Computed values

* reaction Ti(N(CH3)2)3(Cp)* → Ti(CH3NCH2)(N(CH3)2)2(Cp)* + H* on Si-terminated C54-TiSi2(111) precovered with 8.8 Si per nm², slab area 1.82 × 10⁻¹⁴ cm² per cell: harmonic transition-state theory on rev-vdW-DF2 (remark: this method missed its lab check on clean surfaces' barriers; the barrier may be too high, as the path starts above the reactants' lowest state; the search may have missed a lower arrangement of the layer; may be too fast, as any rise to the separated fragments isn't counted) log10(k1/s⁻¹), forward step, T = 200 °C 4.2, log10(k1/s⁻¹), forward step, T = 300 °C 5.9, log10(k1/s⁻¹), forward step, T = 400 °C 7.1, log10 of the probability of reaction per surface impingement from the gas at 300 °C -2.6
* MoN(CO)2(ad) → Mo(CO)2(ad) + N(ad) on β-Mo2N(001) (Mo/N-terminated): harmonic transition-state theory on rev-vdW-DF2 (remark: this method missed its lab check on barriers) log10(k1/s⁻¹), forward step, T = 200 °C 5.4, log10(k1/s⁻¹), forward step, T = 300 °C 6.8, log10(k1/s⁻¹), forward step, T = 400 °C 7.8
* the reaction Ru(C2H5)Cp(CO)2* → Ru(C2H5)Cp(CO)* + CO* on Ru(0001) precovered with 7.5 NH per nm², 1.59 nm² cell: harmonic transition-state theory on RPBE//rev-vdW-DF2 (remark: the layer has a lower arrangement that the search missed; may be too fast, as any rise to the separated fragments isn't counted) log10 of the unblocked reaction probability per gas-surface encounter at 300 °C (no blocking by the layer) -17.8
* B1 SrO with 8 substitutional Ba on the Sr sublattice per 16-formula-unit supercell, disorder modeled by one quasirandom supercell at zero stress: DFT-PBEsol (remark: not checked against measurements) ΔE_mix vs. 0.5 SrO + 0.5 BaO, both rock salt 52.8 meV per formula unit
* non-crystalline Ga-Zn oxide of metal composition Ga:Zn = 2:1, Zn atom (with a share of the trapped electrons; neighbours O at 1.97, 2.09 and 2.22 Å; nearest metal Zn at 2.39 Å; 3.76 Å from the defect) at interstitial H (charge -1; as a hydroxyl; nearest metals Ga at 2.4 Å, Zn at 2.5 Å, Zn at 3.1 Å, Ga at 3.1 Å and Zn at 3.2 Å): DFT (r2SCAN) (remark: such values missed their lab check; a learned potential made the glass; it may ionize in a larger cell; metals trap two of the electrons) ⁶⁷Zn quadrupolar coupling constant C_Q 21.8 MHz, asymmetry parameter of the nuclear quadrupole interaction 0.72
* In lattice diffusion in face-centred cubic Rh: DFT-PBEsol (remark: the same calculation in r2SCAN missed its lab check) Em of the substitutional In–Rh vacancy pair 2.02 eV
* monoclinic hafnium dioxide (P21/c, No. 14), Hf-site Be (Be_Hf), charge state 0: DFT (r2SCAN) (remark: metastable, as the same atoms form a lower defect) QTAIM charge of a single Hf atom 3.2 Å away from the defect centre 2.65 e, ⟨q_Bader⟩ over 3 O atoms at 3.4 Å from the defect centre -1.30 e, QTAIM charge of a single Hf atom 3.5 Å away from the defect centre 2.65 e, ⟨q_Bader⟩ over 2 Hf atoms at 3.6 Å from the defect centre 2.65 e, QTAIM charge of a single O atom 4.2 Å away from the defect centre -1.34 e, ⟨q_Bader⟩ over 2 O atoms at 5.8 Å from the defect centre -1.32 e
* gallium(III) arsenide, As monovacancy adjacent to As-site N (V_As–N_As), N↑ − N↓ equivalent to 0 μB at q = +1 and 1 μB at q = 0: DFT (r2SCAN) (remark: one charge is never the lowest (negative U); such energies were too low in their lab check) vertical optical ionization energy, electron to the conduction band, initial charge state 0 0.87 eV, vertical emission energy for radiative hole capture at charge state 0 0.09 eV
* amorphous In-Ga-Zn oxide (In:Ga:Zn = 1:4:1), O atom (bonded to 3 Ga; to 1 In and 3 Ga without the defect; 3.03 Å from the defect) at an O vacancy (charge 0; the missing O was bonded to 3 In and 1 Ga; nearest metals Ga at 1.6 Å, In at 1.8 Å, In at 2.6 Å, In at 2.7 Å and Ga at 3.2 Å): DFT (r2SCAN) (remark: not checked against measurements; a learned potential made the glass; with the core hole its sign may differ) ΔEB(O 1s, initial state) with respect to the pristine-film O average 0.33 eV, O 1s BE shift (initial state only, same atom, defective minus pristine) -0.11 eV
* BaTiO3 (P4mm), tetragonal perovskite structure, in shear on (010) along [101], other stresses relaxed: DFT (r2SCAN) (remark: in r2SCAN the structure is unstable, or nearly so, even before it's strained) strain normal to the shear plane at 1.4% shear strain 2.3 %
* indium(III) antimonide, In-site Au (Au_In): r²SCAN+rVV10 (remark: this charge state isn't settled) gold Bader net charge at a total defect charge of 0 -0.56 e
* wurtzite AlN with Sr on 4.17% of the cation sites and Hf on 4.17% of the cation sites, stress-free, one quasi-random Al44Sr2Hf2N48 cell, uniform polarization reversal through the layered hexagonal structure: DFT (LDA) (remark: the same calculation in r2SCAN+rVV10 missed its lab check; real films switch at far lower fields) intrinsic coercive field from the maximum slope of the switching path, forward 25.6 MV/cm, Ec,int from the path's maximum slope, backward direction 25.4 MV/cm
* amorphous Al2O3 on amorphous In3GaZn2O8, O atom (bonded to 3 Al at 1.73 to 2.04 Å; 5.0 Å from the defect's centre; 4.3 Å into the amorphous Al2O3 from the interface) at an O vacancy (charge 0; 0.4 Å into the amorphous Al2O3 from the interface) in a stack: r²SCAN ΔSCF on HSE06 geometries (remark: atoms' shifts narrowly missed their lab check; one small model of the interface) ΔBE(O 1s) vs. the interior mean of defect-free amorphous Al2O3 -0.43 eV
* the gas-phase dissociative electron attachment e⁻ + WBr6 → WBr5⁻ + Br: CCSD(T)//ωB97X-D3(BJ) (remark: not checked against measurements; a large triples correction) Eth (thermochemical, 0 K) -2.27 eV
* hydroxylated m-ZrO2(001) at a bridging OH coverage of 7.5 nm⁻², surface O atom (bonded to 2 Zr, and to Hf of the adsorbate; 0.8 Å below the adsorbate-free surface's top heavy atom; one of 2 alike) beside the adsorbed product of the step O-HfCl3* + H2O → O-HfCl2(OH)* + HCl (earlier: HfCl4 binds at O-H and loses Cl as HCl), surface concentration Γ = 0.93 nm⁻²: r²SCAN+rVV10 (remark: the product may have lower forms) distance from O to its nearest bonded Zr neighbour 2.08 angstrom, length of the longest oxygen–zirconium bond 2.10 angstrom, oxygen–hafnium bond distance to the adsorbate 2.11 angstrom
* m-HfO2(001) on a-SiO2, Hf atom (bonded to 5 O at 1.92 to 2.18 Å; 2.2 Å from the defect's centre; 1.2 Å into the monoclinic HfO2 from the interface) at an O vacancy (charge +2; 0.7 Å into the monoclinic HfO2 from the interface) in a stack: PBEsol ΔSCF on HSE06 geometries (remark: atoms' shifts narrowly missed their lab check; one small model of the interface; the frozen core made Hf's shifts 21% too large in test molecules) ΔBE of Hf 4f (reference: mean line inside monoclinic HfO2, defect absent) 1.11 eV, initial-state Hf 4f binding-energy shift with respect to the mean peak position inside the monoclinic HfO2 without the defect 0.97 eV, Hf 4f ΔBE, final-state part (ref. mean line inside defect-free m-HfO2) 0.14 eV
* beta-trisilicon tetranitride, Si-site Ge adjacent to Si-site C (Ge_Si–C_Si), N↑ − N↓ equivalent to 1 μB at q = -1 and 0 μB at q = -2: HISS (remark: such barriers missed their lab check, and real ones can be far lower) classical barrier to electron trapping by the defect in charge state -1, from configuration-coordinate curves 0.03 eV, Marcus-theory energy barrier to electron capture, initial charge -1 0.00 eV, Marcus barrier for valence-band hole capture by the -2 charge state 1.20 eV
* non-crystalline In-Zn oxide of metal composition In:Zn = 1:2, Zn atom (bonded to 4 O; 3.43 Å from the defect) at interstitial H (charge -1; as a hydroxyl; nearest metals Zn at 2.3 Å, In at 2.4 Å, Zn at 2.5 Å, Zn at 2.6 Å and In at 3.1 Å): HSE06 on r²SCAN geometries (remark: such values missed their lab check; a learned potential made the glass; it may ionize in a larger cell; metals trap two of the electrons, and in HSE06 such forms are almost never as stable as charge +1; includes a lasting rearrangement of the glass; the sign means little, as η is near 1) ⁶⁷Zn quadrupolar coupling constant C_Q -8.0 MHz
* dried amorphous SiO2, with strained, exposed Si and 1.4 free OH per nm², reaction O-H* + SiH3(NiPr2) → O-SiH3* + HNiPr2 (first ligand exchange), simulation box cross-sectional area: 1.45 nm2: HSE06-D3(BJ)//r²SCAN+rVV10 with a ωB97M-V cluster correction (remark: not checked against measurements; a more strongly bound state lies off this path; may bind too strongly, as part of the slab is held; one patch of a glass that a learned potential made; the gas binds more strongly elsewhere, from where a barrier would be higher) pre-reaction adsorption energy (negative = energetically favorable) -0.92 eV
* zinc-blende GaP (F-43m), Cd on Ga's site next to a vacancy of P, in its lowest form at each charge: hybrid DFT (HSE06) (remark: not checked against measurements) relaxation volume in charge state 0 -8.9 Å³, formation energy sensitivity to equibiaxial tensile strain in the (001) plane for the defect with charge 0, ∂E_form/∂ε 56 meV/%, strain sensitivity of the defect formation energy under [110] uniaxial tensile stress, signed minimum over orientations (q = 0) 7 meV/%, dE_f/dε for uniaxial stress ∥ [110] (ε > 0 in tension, q = 0, max. over orientations) 47 meV/%
* gas-phase dissociative electron attachment e⁻ + Ti(NCO)(NMe2)3 → Ti(NCO)(NMe2)2⁻ + NMe2: r²SCAN-D4//ωB97X-D3(BJ) (remark: not checked against measurements) Eth (thermochemical, 0 K) 2.83 eV
* MoF4 adsorbed on Si-terminated Mo3Si(110) precovered with 17.7 Si per nm², 1.35 nm² cell: RPBE//rev-vdW-DF2 (remark: the same calculation in rev-vdW-DF2 missed its lab check on clean surfaces; the surface itself rearranges; the search may have missed a lower arrangement of the layer) adsorption energy ΔE_ads (exothermic negative) -0.85 eV
* aluminium nitride, Al-site Si adjacent to Al-site Ge (Si_Al–Ge_Al), charge +1, spin 1/2, about Cs symmetry, nucleus: Al with 4 N at 1.88 to 1.90 Å, 3.16 Å from the atom with the most spin, mean of 2 alike: DD-PBE0 on HSE06 geometries (remark: this charge is never the stable one; the isotropic part lacks core polarization) ²⁷Al isotropic hyperfine coupling constant 12.5 MHz, b(²⁷Al) = (A∥ − A_iso)/2 0.75 MHz
* zinc-blende GeSi (F-43m, No. 216), interstitial Cr (Cr_i), ordered model, q = +1, spin moment 5 μB, without phonon-carrier scattering, n_def = 1×10²⁰ cm⁻³: HSE06 (partly with r²SCAN force constants) + T-matrix and Boltzmann transport (remark: the same calculation in r2SCAN missed its lab check on dopants that give free carriers; leaves out scattering by the defect's spin or reorientation; the real, disordered material conducts heat much less well) avg. phonon-defect relaxation rate 1/τ_def (f = 0.5 THz) 0.0071 ns⁻¹, avg. phonon-defect relaxation rate 1/τ_def (f = 1 THz) 0.15 ns⁻¹, avg. phonon-defect relaxation rate 1/τ_def (f = 1.5 THz) 1.2 ns⁻¹, avg. phonon-defect relaxation rate 1/τ_def (f = 2 THz) 9.5 ns⁻¹, avg. phonon-defect relaxation rate 1/τ_def (f = 3 THz) 50 ns⁻¹, avg. phonon-defect relaxation rate 1/τ_def (f = 4 THz) 41 ns⁻¹
* magnesium aluminum oxide spinel, Al-site Ta (Ta_Al): DD-RSH-CAM nearest-neighbour distance dNN of Ta (neighbour: O), charge -1 2.17 angstrom, tantalum displacement from the lattice site in the -1 charge state 0.08 angstrom
* shorted FeCAP made of (111)-oriented Pca21 Hf0.5Zr0.5O2 and Ru(0001) electrodes, 6 cation planes thick, ordered alloy, hcp Ru strained to fit the film, abrupt single-domain model, polarization counted from cubic fluorite, with Mo in place of the metal of the electrode's first plane at its top interface, polarized away from the top interface, planes counted from the interface that the polarization points away from: r²SCAN+rVV10 (remark: not checked against measurements) N(EF) in cation plane 1 0.090 per eV per cation, N(EF) in cation plane 2 0.0044 per eV per cation, N(EF) in cation plane 3 0.00024 per eV per cation, N(EF) in cation plane 4 0.00035 per eV per cation, N(EF) in cation plane 5 0.0063 per eV per cation, N(EF) in cation plane 6 0.13 per eV per cation
* reaction Hf(N(CH3)2)3Cp(NH)* → Hf(HN(CH3)2)(N(CH3)2)2CpN* on Hf/N-terminated HfN(100): RPBE//rev-vdW-DF2 reaction barrier measured from the adsorbed reactant 1.95 eV
* SiF3-N(SiH3)2 + H3O⁺ (aq), TS3 of acid hydrolysis of Si-N, silicon nitride cluster model, 1 further explicit water, etchant at 1 mol/L, associative path; at this point: Si-N breaks and H transfer: B3LYP-D4/C-PCM silicon–nitrogen separation along the bond to the leaving group 2.587 angstrom, imaginary frequency (absolute value) 118 cm-1
* In dangling bond (backed by two P and one O) with Si in place of the In near the interface of Al2O3 on In-terminated InP(001), 0.4 Å from interface 1 into the InP, whose upper (001) face is cation-terminated and abuts Al2O3: hybrid DFT (HSE06) (remark: one site in one model; includes a wider rearrangement of the stack; the defect moves or rebonds away from this site; a hybrid's energy for a metal is a doubtful reference; not checked against measurements) passivation reaction energy (negative if exothermic) exchanging atoms with Si and tetragonal In (Fermi level at mid-gap of InP) 0.58 eV
* hafnium zirconate (Pc, No. 7), Zr-site La (La_Zr), N↑ − N↓ equivalent to 3 μB at q = +2 and 2 μB at q = +1: HISS (remark: the same atoms are lower as another defect; the spin is unsure; such values missed their lab check) PL FWHM (0 K, electron capture, initial charge +2) 0.56 eV
* GaP (F-43m) with Be on 6.25% of the Ga sites (1.5×10²¹ cm⁻³), periodic array of neutral dopants, at the undoped r2SCAN lattice, no spin-orbit coupling: HSE06 on r²SCAN geometries (remark: not checked against measurements) free-hole-to-acceptor ratio p/NA 1, calculated host Eg without dopants 2.263 eV
* intermediate in the aqueous cleavage of the Si-O bond of Si(OSiH3)2(NH2)-OSiH3 (a cluster model of silicon oxynitride) by H3PO4, 3 further explicit waters, etchant at 1 mol/L, associative path; at this point: adduct: B3LYP-D4/C-PCM silicon–oxygen separation along the bond to the leaving group 1.650 angstrom